First-principles data

| Compound | Space group | lab value | Theory | Remark | Long-wavelength transverse optical (TO) phonon frequency [cm^-1] |
|---|---|---|---|---|---|
| rock-salt EuSe | Fm-3m | zone-centre TO phonon = 134 cm⁻¹ (cubic, 2 K, IR measurement) | r²SCANh | - | 125 |
| 1T-ZrS₂ | P3̄m1, No. 164 | - | LDA | the highest polar mode's | 326 |
| B1 BaO | - | zone-centre TO phonon = 146 cm⁻¹ | r²SCANh | - | 110 |
| YbTe (ytterbium telluride) | Fm3̄m, No. 225 | zone-centre TO phonon = 98 cm⁻¹ (IR) | HSE06 | - | 103 |
| scheelite-type WBaO₄ | I4₁/a, No. 88 | - | BLYP | the highest polar mode's | 770 |
| Ta3N5 | Cmcm | - | HSEsol | the highest polar mode's | 881 |
| cubic BAs | F-43m | zone-centre TO phonon = 695 cm⁻¹ (zinc blende, Raman scattering) | r²SCAN+D3 | - | 707 |
| tetragonal TbPO₄ | - | - | PBEsol | the highest polar mode's | 1034 |
| perovskite KCoF3 | Pm-3m | - | HSE06 | the highest polar mode's | 220 |
| cubic BN | - | zone-centre TO phonon = 1065 cm⁻¹ (zincblende, 298 K, Raman microprobe) | r2SCAN | - | 1044 |
| tiemannite (HgSe) | - | zone-centre TO phonon = 130 cm⁻¹ | vdW-DF2 | - | 96.3 |
| ErPO₄ | I4₁/amd, No. 141 | - | r2SCAN | the highest polar mode's | 1064 |
| LiNiPO4 | Pnma | - | HSE06+D3 | D3 may have made this false; the highest polar mode's | 1171 |
| RbFeMo₂O₈ (rubidium iron molybdenum oxide) | P3̄m1, No. 164 | - | r2SCAN | the highest polar mode's | 966 |
| tetragonal BiOI | - | - | PBE0 | the highest polar mode's | 472 |
| KF | Fm-3m | zone-centre TO phonon = 190 cm⁻¹ (cubic) | optB86b-vdW | - | 192 |